DFT results

With r2SCAN meta-GGA, we obtain for BiSc4N2S in P-6m2 a unscreened plasma energy of free electrons of 3.85 eV, a least unscreened plasma energy over polarisations of 1.69 eV, a lowest plasmon of 14.95 eV, a plasmonic quality −ε1/ε2 at 633 nm of 0.24, a sunlight absorbed by an opaque piece of 45 % and a daylight through a 10 nm film of 47 %.
With r2SCAN meta-GGA, we obtain for Y3PdGa3Si2 in No. 189 a unscreened plasma energy of free electrons of 3.45 eV, a least unscreened plasma energy over polarisations of 3.09 eV, a lowest plasmon of 14.78 eV, a sunlight absorbed by an opaque piece of 47 %, a daylight through a 10 nm film of 21 % and a width of hyperbolic range of 0.00 eV.
Calculations on V2CrRu in Fm-3m with r2SCAN meta-GGA yield a unscreened plasma energy of free electrons of 4.34 eV, a lowest plasmon of 10.55 eV, a sunlight absorbed by an opaque piece of 38 %, a daylight through a 10 nm film of 10 % and a mean interband ε2 from 800 to 2500 nm of 45.
With r2SCAN meta-GGA, we obtain for NiCuZn in No. 107 a unscreened plasma energy of free electrons of 6.42 eV, a least unscreened plasma energy over polarisations of 6.09 eV, a lowest plasmon of 11.49 eV, a plasmonic quality −ε1/ε2 at 633 nm of 0.50, a sunlight absorbed by an opaque piece of 33 % and a daylight through a 10 nm film of 28 %.
With r2SCAN meta-GGA, we obtain for PtGa5 in No. 140 a unscreened plasma energy of free electrons of 4.57 eV, a least unscreened plasma energy over polarisations of 2.90 eV, a lowest plasmon of 15.16 eV, a sunlight absorbed by an opaque piece of 35 %, a daylight through a 10 nm film of 10 % and a width of hyperbolic range of 0.03 eV.
With r2SCAN meta-GGA, we obtain for cubic double perovskite Ba2YIrO6 a unscreened plasma energy of free electrons of 1.86 eV, a lowest plasmon of 0.98 eV, a width of clear window above plasmon of 1.23 eV, a sunlight absorbed by an opaque piece of 79 %, a daylight through a 10 nm film of 81 % and a mean interband ε2 from 800 to 2500 nm of 0.26.
Calculations on LaNi2Ge in Pmma with r2SCAN meta-GGA yield a unscreened plasma energy of free electrons of 3.73 eV, a least unscreened plasma energy over polarisations of 3.12 eV, a lowest plasmon of 12.96 eV, a plasmonic quality −ε1/ε2 at 633 nm of 0.10, a sunlight absorbed by an opaque piece of 41 % and a daylight through a 10 nm film of 30 %.
Calculations on Zr3Zn2 in No. 12 with r2SCAN meta-GGA yield a unscreened plasma energy of free electrons of 2.05 eV, a least unscreened plasma energy over polarisations of 1.84 eV, a lowest plasmon of 15.10 eV, a sunlight absorbed by an opaque piece of 42 %, a daylight through a 10 nm film of 20 % and a width of hyperbolic range of 0.00 eV.
With r2SCAN meta-GGA, we obtain for Sr5Zn2Sn5 in No. 12 a unscreened plasma energy of free electrons of 2.22 eV, a least unscreened plasma energy over polarisations of 0.54 eV, a lowest plasmon of 11.32 eV, a plasmonic quality −ε1/ε2 at 633 nm of 0.22, a sunlight absorbed by an opaque piece of 46 % and a daylight through a 10 nm film of 35 %.
Calculations on Ba2Pt3AgGa4 in P-4m2 with r2SCAN meta-GGA yield a unscreened plasma energy of free electrons of 3.99 eV, a least unscreened plasma energy over polarisations of 2.61 eV, a lowest plasmon of 11.62 eV, a plasmonic quality −ε1/ε2 at 633 nm of 0.47, a sunlight absorbed by an opaque piece of 36 % and a daylight through a 10 nm film of 30 %.
Calculations on Sr2MgRh3Zn4 in No. 115 with r2SCAN meta-GGA yield a unscreened plasma energy of free electrons of 3.21 eV, a least unscreened plasma energy over polarisations of 2.88 eV, a lowest plasmon of 12.59 eV, a plasmonic quality −ε1/ε2 at 633 nm of 0.34, a sunlight absorbed by an opaque piece of 37 % and a daylight through a 10 nm film of 29 %.
With r2SCAN meta-GGA, we obtain for Y3Pt2Au in P4/mmm a unscreened plasma energy of free electrons of 5.85 eV, a least unscreened plasma energy over polarisations of 4.98 eV, a lowest plasmon of 12.03 eV, a plasmonic quality −ε1/ε2 at 633 nm of 0.54, a sunlight absorbed by an opaque piece of 38 % and a daylight through a 10 nm film of 52 %.